Simulation summary

Q: What does harmonic transition-state theory on rev-vdW-DF2 give for the surface reaction CH<sub>3</sub>CO* + O* ⟶ CH<sub>2</sub>CO* + OH* on the Co(0001) slab (remark: this method missed its lab check on barriers)?
A: The log10 of the forward rate constant in s⁻¹ at 200 °C, per site at unit coverages is 1.4, the log10 of the forward rate constant in s⁻¹ at 300 °C, per site at unit coverages is 3.4, the log10 of the forward rate constant in s⁻¹ at 400 °C, per site at unit coverages is 4.8 and the log10 k<sub>b</sub> (s⁻¹ per site, unit coverages) at 300 °C is 7.0.

Task: estimate the harmonic transition-state theory on rev-vdW-DF2 result for AlH(CH<sub>3</sub>)<sub>2</sub>I_ad → AlH(CH<sub>3</sub>)<sub>2</sub>_ad + I_ad on Al-terminated γ-TiAl (110) (remark: this method missed its lab check on barriers; an adsorbate has partly split; only an estimate, as no saddle converged).
Answer: lg(k<sub>fwd</sub>/s⁻¹) at 200 °C 9.8, lg(k<sub>fwd</sub>/s⁻¹) at 300 °C 10.3 and lg(k<sub>fwd</sub>/s⁻¹) at 400 °C 10.6

Q: What does harmonic transition-state theory on r²SCAN+rVV10//rev-vdW-DF2 give for the elementary step Ta(NH)F<sub>5</sub>* → Ta(HF)NF<sub>4</sub>* on the N termination of ε-TaN(10-11) (remark: the same calculation in rev-vdW-DF2 missed its lab check on barriers; a lower path, on which other bonds change too, may exist; the barrier may be far too high, as the path may not begin at the reactant's lowest pose; only an estimate, as no saddle converged)?
A: The lg(k<sub>fwd</sub>/s⁻¹) at 200 °C is -10.6, the lg(k<sub>fwd</sub>/s⁻¹) at 300 °C is -6.3, the lg(k<sub>fwd</sub>/s⁻¹) at 400 °C is -3.3 and the lg(k<sub>rev</sub>/s⁻¹) at 300 °C is 9.3.

Q: What does harmonic transition-state theory on r²SCAN+rVV10//rev-vdW-DF2 give for the reaction acac* → CH3C(O)CC(CH3)O* + H* on Ir(111) (acac: acetylacetonate) (remark: the same calculation in rev-vdW-DF2 missed its lab check on barriers)?
A: The lg(k<sub>fwd</sub>/s⁻¹) at 200 °C is 9.2, the lg(k<sub>fwd</sub>/s⁻¹) at 300 °C is 10.0, the lg(k<sub>fwd</sub>/s⁻¹) at 400 °C is 10.5 and the log10 k<sub>b</sub> (s⁻¹ per site, unit coverages) at 300 °C is 4.0.

Q: What does harmonic transition-state theory on r²SCAN+rVV10//rev-vdW-DF2 give for CH<sub>2</sub>C(C)CH<sub>2</sub>* → CH<sub>2</sub>CC* + CH<sub>2</sub>* on Al-terminated RuAl(100) (remark: the same calculation in rev-vdW-DF2 missed its lab check on barriers)?
A: The lg(k<sub>fwd</sub>/s⁻¹) at 200 °C is -10.4, the lg(k<sub>fwd</sub>/s⁻¹) at 300 °C is -6.2, the lg(k<sub>fwd</sub>/s⁻¹) at 400 °C is -3.2 and the log10 k<sub>b</sub> (s⁻¹ per site, unit coverages) at 300 °C is 4.5.

Task: estimate the harmonic transition-state theory on r²SCAN+rVV10//rev-vdW-DF2 result for formation of cyclo[C(CH<sub>2</sub>CH<sub>3</sub>)CH<sub>2</sub>CH<sub>2</sub>CHCH]* and H* from cyclo[C(CH<sub>2</sub>CH<sub>3</sub>)CH<sub>2</sub>CH<sub>2</sub>CH<sub>2</sub>CH]* on the Rh(211) facet (remark: the same calculation in rev-vdW-DF2 missed its lab check on barriers; the slab's lower magnetic state isn't used).
Answer: lg(k<sub>fwd</sub>/s⁻¹) at 200 °C 11.0, lg(k<sub>fwd</sub>/s⁻¹) at 300 °C 11.4, lg(k<sub>fwd</sub>/s⁻¹) at 400 °C 11.7, log10 k<sub>b</sub> (s⁻¹ per site, unit coverages) at 300 °C 6.5 and log10 of the fraction of gas-phase collisions with the surface that lead to reaction at 300 °C 0.0

Q: What does harmonic transition-state theory on r²SCAN+rVV10//rev-vdW-DF2 give for bond scission in CCHCHCHC* to give CHCHCHC* and a carbon adatom on Ru(0001) with a pre-existing oxygen adlayer of 9.8 atoms per nm² (A = 1.02 nm²) (remark: the same calculation in rev-vdW-DF2 missed its lab check on clean surfaces' barriers; the barrier may be too low, as DFT didn't follow the whole path)?
A: The lg(k<sub>fwd</sub>/s⁻¹) at 200 °C is -14.5, the lg(k<sub>fwd</sub>/s⁻¹) at 300 °C is -9.8, the lg(k<sub>fwd</sub>/s⁻¹) at 400 °C is -6.5 and the log10 k<sub>b</sub> (s⁻¹ per site, unit coverages) at 300 °C is 2.8.

Q: What does harmonic transition-state theory on r²SCAN+rVV10//rev-vdW-DF2 give for Mo(NH)Br<sub>2</sub>*-to-Mo(HBr)NBr* conversion on Mo/N-terminated beta-Mo<sub>2</sub>N(001) (remark: the same calculation in rev-vdW-DF2 missed its lab check on barriers)?
A: The lg(k<sub>fwd</sub>/s⁻¹) at 200 °C is -12.6, the lg(k<sub>fwd</sub>/s⁻¹) at 300 °C is -7.9, the lg(k<sub>fwd</sub>/s⁻¹) at 400 °C is -4.6 and the lg(k<sub>rev</sub>/s⁻¹) at 300 °C is 7.6.